Simulation summary

When VHfS2Se2 [C2/m] is calculated with HSE06, the net spin moment is 0.19 Bohr magnetons per atom.

When Co₅Al [P6̄2m] (P = 4 GPa) is calculated with LDA, the net spin moment is 1.00 Bohr magnetons per atom.